First-principles data

InGa2Sb3 (Imm2) was studied in DFT (PBEsol), where its V/N equals 30.5 Å³/atom. Y3ScPt4Bi4 (P-43m) was studied in r2SCAN meta-GGA, where its V/N equals 24.5 Å³/atom.